According to r2SCAN+DMFT at 600 K, Zn3CrN4 (space group Pmn21) has a magnetic ions' share of the states at the poorer edge of the gap by DMFT, taken as 0 if there is no gap or a wide band sets it of 0.00 %. According to DFT-HSE06, NaAgF₂ (space group R3̄m) has a theoretical least direct gap of 3.74 eV. At the DFT-r2SCAN level, Co3N (space group P6322) shows a lead of the best altermagnetic order over the best other of -33.8 meV per magnetic atom. At the DFT-r2SCAN level, NaScSi₂O₆ pyroxene(1 1 1̄) surface shows a surface energy of 1.01 J/m2.